Computed values

Formula	Case	Functional	Shortest bond length between an Si atom of the adsorbate and an Ru atom of the surface [Å]	Shortest bond length between an H atom of the adsorbate and an Ru atom of the surface [Å]
SiH3(NMe2) adsorbed on bare Ru(10-10)	coverage 1.09 per nm², reacted: split into SiC2H6N (on Ru) and 3 × H (on Ru), 3 Si-H bonds opened	r2SCAN+rVV10	2.44	1.82